When a neutral vacant aluminum site (Va_Al) in wurtzite aluminium nitride (36-atom simulation cell) is calculated with revTPSS, the calculated largest energy gap near the Fermi level is 2.972 eV and the calculated highest occupied to lowest unoccupied eigenvalue gap is 0.478 eV. In experiments on undoped AlN (wurtzite, P63mc), the band gap is 6.2 eV (300 K, direct).
When Al3Ga2ScN6(010) surface in #12 (slab thickness = 4.5 Å) is calculated with PBE, the mean distance to the closest neighbouring atom is 2.038 Å, the film thickness (nucleus to nucleus) is 3.035 Å and the minimum interatomic distance is 1.990 Å.
We ran PET-MAD-S 1.6 (machine-learned potential) on Sc substituting for Ta (site 1 of 3) in TiTa3C3 in R3m (1 in 12) and found that its substitution energy is -0.1 eV.
We ran PET-OMat-S+D3(BJ) (machine-learned potential) on Ga4InAsP4 in #82 and found that its stiffness matrix element C44 is 56.05 GPa, its maximum zone-centre phonon frequency ω_max of the modelled cell is 376.7 cm-1, its mixing enthalpy with respect to I-4 InGa4As5 and I-4 InGa4P5 is 1.239 meV atom⁻¹, its Poisson's ratio (Voigt–Reuss–Hill average) is 0.263, its estimated Vickers hardness (empirical correlation) is 6.387 GPa and its longitudinal acoustic velocity (polycrystalline average) is 5.382 km/s.
We ran r2SCAN on PbSc3 in #139 and found that its density of states within about 0.2 eV of the Fermi energy is 1.202 states/eV per atom and its average Fermi velocity is 2.002 10⁵ m/s.
When the (10-10) facet of merenskyite (palladium ditelluride) (slab thickness = 14.1 Å) is calculated with PBEsol, the electron work function is 4.8 eV.
When Cd2PbS3(100) surface in #44 (slab thickness = 4.2 Å) is calculated with PBEsol, the E_surf is 0.3 J m⁻².
We ran MACE-MPA-0 (machine-learned potential) on the (0001) facet of 4H diamond (carbon) (H-passivated thin film, t = 8.3 Å) and found that its E_surf with the bulk solid and H2 molecules as reference states is -1.778 J m⁻².
When Bi2Ni in #12 is calculated with LDA, the density of states within about 0.2 eV of the Fermi energy is 0.485 states/eV per atom.
When SnPb2Se3(100) surface in #71 (slab thickness = 4.3 Å) is calculated with RPBE (remark: doubtful: it includes the strain energy of another functional's geometry), the E_surf is 0.1 J m⁻².
We ran PBE on TiWO4(100) surface in #65 (slab thickness = 13.4 Å) and found that its electron work function is 4.8 eV.
We ran MACE-MPA-0 (machine-learned potential) on the (100) surface of In2GaAs2Sb in Imm2 (6.5 Å film) and found that its E_surf is 0.5 J m⁻².